DFT results

We ran GGA-PBE on copper and found that its average DOS within approximately ±0.4 eV of the Fermi level is 0.325 states/eV per atom, its free-carrier plasma energy averaged over all directions is 9.269 eV and its ρ$_{0λ}$ averaged over transport directions is 6.557 10⁻¹⁶ Ω m². Measurements on Cu (Fm-3m) find a plasma energy of 9 eV (approximate, Drude plasma energy).

We ran HSE on Sn$_{Mn}$ (site 1 of 2) in trimanganese tetroxide [I4$_1$/amd, no. 141] (1/12 substitution) and found that its total spin moment m$_s$ of the cell is 17 μ_B and its highest spin moment of any atom is 4.426 μ_B.

When Sc3MgC [Pm-3m] is calculated with SCAN, the average DOS within approximately ±0.4 eV of the Fermi level is 0.834 states/eV per atom.

When a (111) surface slab of platinum (slab thickness of about 9 Å) is calculated with WC, the average DOS within approximately ±0.2 eV of the Fermi level is 1.949 states/eV per atom.

We ran PET-OMAD-S (machine-learned potential) on the (10-10) surface of NaHg2 [P6/mmm] (9.0 Å film) and found that its specific surface energy is 0.57 J m⁻².

We ran DFT-LDA on the (100) surface of NaFeAs [P4/nmm] (5.8 Å film) (remark: doubtful) and found that its specific surface energy is 1.27 J m⁻².

When a neutral C vacancy (site 4 of 5) in W4MoC5 [Cm] (30-atom cell, from the pure elements) is calculated with r²SCAN, the defect formation energy is 2.80 eV.

When Ge2SSe3 [P3m1] is calculated with PBE+D3(BJ), the a is 3.549 Å and the c is 11.85 Å.

We ran PBE+D3(BJ) on a 2D sheet of SnGe$_2$S$_3$Se$_3$ [P31m, no. 157] (layer number N = 1) (remark: doubtful) and found that its E$_{vac}$ − E$_{CBM}$ is 5.34 eV.

When a (11-20) surface slab of chromium diboride (~7 Å thick, outermost Cr replaced by V) is calculated with DFT-LDA, the magnetization M is 0.00 Bohr magnetons per atom.

When a neutral Sb-on-Bi antisite defect in GeBiSbTe4 [R3m, rhombohedral] (28-atom supercell, referenced to the pure elements) is calculated with r2SCAN+rVV10 (remark: doubtful: it includes the strain energy of another functional's geometry), the defect formation energy is 0.29 eV.

When Cl$_{S}$ (next to 3 Ta) in TaWS$_4$ [P-6m2, no. 187] (dopant: Cl, 25%) is calculated with r²SCAN (remark: doubtful: the average over energy may be far from the value at the Fermi level itself, and can even change the other way), the average DOS within approximately ±0.4 eV of the Fermi level is 0.021 states/eV per atom.

We ran PET-OMat-S+D3(BJ) (machine-learned potential) on ordered InSb$_{0.75}$P$_{0.25}$ [P-43m, no. 215] and found that its E$_{form}$ is -0.04 eV per atom.

When Sc2AlGaO6 [Cm] is calculated with SevenNet-0 (machine-learned potential), the volume is 11.9 A^3/atom.

When a neutral As-on-Nb antisite in NbAs2 [I4/mmm] (27-atom cell, Nb-rich) is calculated with DFT-LDA (remark: doubtful: it includes the strain energy of another functional's geometry), the defect formation energy is 4.11 eV.

When Zn4TeSe2O [P-42m] is calculated with GGA-PBE, the speed of sound (shear waves, polycrystal) is 2.185 km s⁻¹ and the Debye temperature from elastic constants is 261.3 K.

When K8ZnHgP2As2 [Pm] is calculated with GGA-PBE, the effective mass of electrons is 0.27 m_e.

We ran rVV10 on the (001) surface plane of NaCl-type scandium monocarbide (film 18.5 angstroms in thickness) and found that its work function Φ is 4.47 eV.

We ran r²SCAN on HgZn3TeSe3 [Cm] and found that its effective mass of electrons is 0.09 m_e.

When the (10-10) surface plane of hafnium mononitride [P6$_3$/mmc, no. 194] (film 8.2 angstroms in thickness) is calculated with AM05 (remark: doubtful: it includes the strain energy of another functional's geometry), the specific surface energy is 2.47 J m⁻².

We ran ADP (force field) on ZrNb$_2$ [Fmmm, no. 69] (remark: doubtful: it relaxed to a cell whose proportions differ from the given one's by over 8%) and found that its volume is 19.4 A^3/atom.

We ran GGA-PBE on a sheet of CdTeMoO6 [P-421m] (1 layer) and found that its ionisation energy is 7.97 eV.

When the (11-20) surface plane of K$_4$PtPd [R-3m, no. 166] (film 10.7 angstroms in thickness) is calculated with vdW-DF, the E$_{vac}$ − E$_{CBM}$ is 1.49 eV.

We ran r²SCAN on Cd$_3$S$_2$Se [P-3m1, no. 164] and found that its computed electronic band gap is 0.29 eV.